Formula	Case	Method	Remark	Result
the reaction Mo(PF2)2(PF3)3* → Mo(PF2)(PF3)3* + PF2* on Mo(110)	-	optB88-vdW//rev-vdW-DF2	this method puts whole depositions too far uphill; a bond is so stretched that an adsorbate may be little more than its pieces	reaction energy (each species adsorbed separately) -0.09 eV
reaction Ru(Me-amd)* → Ru(CH3NC(CH2)NCH3)* + H* on Ru(10-11)	Me-amd: N,N'-dimethylacetamidinate	RPBE//rev-vdW-DF2	this method puts whole depositions too far uphill	reaction energy (each species adsorbed separately) -0.34 eV
the reaction cyclo[CH2CH2CHCHCH]* → CpH* + H* on Si-terminated C54-TiSi2(111)	-	optB88-vdW//rev-vdW-DF2	not checked against measurements	reaction energy (each species adsorbed separately) 0.21 eV
decomposition of adsorbed cyclo[CH(SiI)CHCHCHCH] to adsorbed cyclo[CH(Si)CHCHCHCH] and adsorbed I on Si-terminated tetragonal MoSi2(112)	-	optB88-vdW//rev-vdW-DF2	not checked against measurements	reaction energy (each species adsorbed separately) 0.01 eV
reaction Al(CH3)ClF* → AlClF* + CH3* on Al-terminated γ-TiAl(110)	-	rev-vdW-DF2	this method puts whole depositions too far uphill	reaction energy (each species adsorbed separately) 0.41 eV
Al(CH3)Br(a) → AlBr(a) + CH3(a) on the tungsten (110) surface	-	rev-vdW-DF2	this method puts whole depositions too far uphill; a bond is so stretched that an adsorbate may be little more than its pieces	reaction energy (each species adsorbed separately) -0.06 eV
amorphous Al2O3 surface with an OH density of 7.2 nm⁻²	reaction [C4H7O2]* + MoO2Cl2 → Cl* + [C4H7O2]MoO2Cl* at a full inhibitor layer of butanoic acid (bound by nPrCOOH + OH* → C4H7O2* + H2O; 4.5 per nm²), 1.11 nm² cell	rev-vdW-DF2//r2SCAN+rVV10	not checked against measurements; in the adsorbed product the ligand only bridges to the surface; one patch of a glass that a learned potential made; the slab has a lower form	reaction energy (from the separated reactants to the adsorbed products) 0.64 eV
reaction CH3OH* + F* → CH3O* + HF* on the Ir(111) surface	-	RPBE//rev-vdW-DF2	not checked against measurements	reaction energy (each species adsorbed separately) 0.21 eV
amorphous SiO2 with 4.1 OH per nm²	reaction O-H* + Ru(EtCp)(NC4H4) → O-Ru(EtCp)* + pyrrole (Ru(EtCp)(NC4H4) = (ethylcyclopentadienyl)(pyrrolyl)ruthenium) at a full inhibitor layer of acetic acid (bound by AcOH + OH* → C2H3O2* + H2O; 3.4 per nm²), 1.45 nm² cell	rev-vdW-DF2//r2SCAN+rVV10	not checked against measurements; one patch of a glass that a learned potential made; the slab has a lower form	reaction energy (from the separated reactants to the adsorbed products) 0.67 eV
reaction Al(Me-amd)* → Al* + Me-amd* on Al/Ni-terminated NiAl(110)	Me-amd: N,N'-dimethylacetamidinate	r2SCAN+rVV10//rev-vdW-DF2	this method puts whole depositions too far uphill	reaction energy (each species adsorbed separately) 1.29 eV
F-covered monoclinic HfO2(-111), 18.3 F atoms/nm²	etch step *HfF5 + *O + HF(g) + H2O(g) → *HfF5-F + *O-H + H2O(g) (HF splitting its H-F bond over HfF5 and O, with H2O as the proton's relay), 1.31 nm² cell	ωB97M-V//r2SCAN+rVV10	not checked against measurements; other bonds change too; the product isn't quite the equation's; the surface is metastable, as it has a lower form	reaction energy (from the separated reactants to the separated products) 0.13 eV; reaction energy (from the separated reactants to the adsorbed products, before desorption) -0.77 eV; desorption energy of the gaseous product 0.90 eV
Al(C2H5)2I* → Al(C2H5)2* + I* on the Al-terminated Al3Ta(110) surface	-	rev-vdW-DF2	this method puts whole depositions too far uphill	reaction energy (each species adsorbed separately) 0.31 eV
reaction ring-C6* → chain-C6* on Si-terminated PtSi(011) (axes b < a < c)	chain-C6: a chain of bare carbon atoms, ring-C6: a ring of bare carbon atoms	optB88-vdW//rev-vdW-DF2	not checked against measurements	reaction energy (each species adsorbed separately) -1.18 eV
dissociation step *IrH(PF3)3 → *IrH(PF3)2 + *PF3 on the (110) facet of IrAl terminated by both Al and Ir	-	optB88-vdW//rev-vdW-DF2	this method puts whole depositions too far uphill	reaction energy (each species adsorbed separately) -0.79 eV
dissociation of adsorbed MoOBr4 into adsorbed MoOBr3 and Br on Mo/N-terminated β-Mo2N(001)	-	rev-vdW-DF2	this method puts whole depositions too far uphill	reaction energy (each species adsorbed separately) -1.15 eV
a-Si3N4 surface bearing 4.3 NH2 groups and 4.3 NH groups per nm²	reaction [C5HF6O2]* + RuO4 → [C5HF6O2]O2RuO2* at a full inhibitor layer of hexafluoroacetylacetone (enol) (bound by Hhfac + NH2* → C5HO2F6* + NH3; 1.7 per nm²), 1.16 nm² cell	HSE06-D3(BJ)//r2SCAN+rVV10	not checked against measurements; its edge-sharing tetrahedra may be unusually reactive; its electronic state is in doubt; one patch of a glass that a learned potential made; the slab has a lower form	reaction energy (from the separated reactants to the adsorbed products) -1.84 eV
Ge(001)-(2×1) with no spectator adsorbates around the reaction site	reaction BH* → B* + H* (decomposition of an adsorbed fragment; the group's H moves to a surface Ge atom that is bonded to its site) bridging neighbouring atoms of two dimers in one row (Ge and Ge), 2.56 nm² cell	r2SCAN+rVV10	not checked against measurements; the surface rearranged as it relaxed	reaction energy (to the product, at the best site found) 0.68 eV
reaction C6H6* → CHCHCHCHCHCH* on Rh(111)	-	r2SCAN+rVV10//rev-vdW-DF2	not checked against measurements; the slab's lower magnetic state isn't used	reaction energy (each species adsorbed separately) 0.81 eV
amorphous Si2N2O (1.7 NH2/nm², 3.4 OH/nm², 3.4 NH/nm²)	reaction O-H* + SiHCl3 → O-SiHCl2* + HCl, 1.18 nm² cell	rev-vdW-DF2//r2SCAN+rVV10	not checked against measurements; its edge-sharing tetrahedra may be unusually reactive; one patch of a glass that a learned potential made; the adsorbed by-product has given its proton to another atom; the slab has a lower form	reaction energy (from the separated reactants to the adsorbed products) -1.21 eV; desorption energy of the gaseous product 0.72 eV
the reaction CpH* → (Cp)* + H* on Si-terminated TaSi2(10-12)	-	r2SCAN+rVV10//rev-vdW-DF2	not checked against measurements	reaction energy (each species adsorbed separately) 0.10 eV
Si(100)-(2×1), with one H on each dimer atom	reaction Mo(C6H6)2 → Mo(C6H6)* + C6H6, 1.18 nm² cell	HSE06-D3(BJ)//r2SCAN+rVV10	not checked against measurements; a structure isn't fully relaxed; other bonds change too	reaction energy (from the separated reactants to the adsorbed products) -0.14 eV; reaction energy (from the separated reactants to the separated products) 0.33 eV
H-transfer step from adsorbed CH2CH2OH to the Co(0001) surface, CH2CH2OH* → CH2CHOH* + H*	-	rev-vdW-DF2	not checked against measurements	reaction energy (each species adsorbed separately) -0.39 eV
the reaction SiF2I* → SiFI* + F* on Si-terminated CoSi2(111)	-	r2SCAN+rVV10//rev-vdW-DF2	not checked against measurements	reaction energy (each species adsorbed separately) 0.31 eV
clean TiN(100) surface	reaction C6H6 → C6H5* + H* (by C-H scission, on the surface's metal atoms), 1.16 nm² cell	r2SCAN+rVV10	not checked against measurements; its electronic state is in doubt	reaction energy (from the separated reactants to the adsorbed products) 0.32 eV
SiH2I2(ads) → SiH2I(ads) + I(ads) on Si-terminated RhSi(011) (MnP type, axes b < a < c)	-	r2SCAN+rVV10//rev-vdW-DF2	not checked against measurements	reaction energy (each species adsorbed separately) -1.75 eV
SiH2I2* → SiHI2* + H* on the Si-terminated NiSi2(111) surface	-	r2SCAN+rVV10//rev-vdW-DF2	not checked against measurements	reaction energy (each species adsorbed separately) -1.07 eV
reaction NHNH* → 2 NH* on N-terminated ε-TaN(10-11)	-	optB88-vdW//rev-vdW-DF2	not checked against measurements	reaction energy (each species adsorbed separately) -2.08 eV
Br-covered RuAl(110) (4.0 Br/nm² on the terrace)	etch step *AlBr2 + *Br → AlBr3(g) (the Al is an adatom, and takes Br from the terrace), 1.00 nm² cell	r2SCAN+rVV10	not checked against measurements; its electronic state is in doubt; r2SCAN+rVV10's magnetism here may be an artefact	reaction energy (to the adsorbed products, before desorption) 0.04 eV; desorption energy of the gaseous product 2.86 eV
model native oxide of Cu: Cu2O(100), bridging OH coverage 5.6 per nm²	reaction O-H* + butanal → O-(butanal·H)*, 1.43 nm² cell	HSE06-D3(BJ)//r2SCAN+rVV10	not checked against measurements	reaction energy (from the separated reactants to the adsorbed products, with the surface annealed) -1.07 eV
CHNC* → CH* + CN* reaction on nickel-terminated δ-Ni2Si(100) (axes b < a < c)	-	optB88-vdW//rev-vdW-DF2	not checked against measurements	reaction energy (each species adsorbed separately) -0.57 eV
the reaction cyclo[CH(SiCl3)CHCHCHCH]* → cyclo[CH(SiCl2)CHCHCHCH]* + Cl* on Ru/Si-terminated CsCl-type RuSi(110)	-	optB88-vdW//rev-vdW-DF2	not checked against measurements	reaction energy (each species adsorbed separately) -0.66 eV
fluorine-passivated wurtzite ZnO(10-10) with 11.9 fluorine atoms per nm²	ligand transfer F* + GaCl3 → Cl* + GaFCl2, which hands Cl to a top Zn atom (originally bonded to 4 F and 1 O), 1.34 nm² cell	HSE06-D3(BJ)//r2SCAN+rVV10	not checked against measurements; a surface atom is also pulled from its site; the surface is metastable, as it has a lower form	reaction energy (from the separated reactants to the adsorbed products, before desorption) -1.27 eV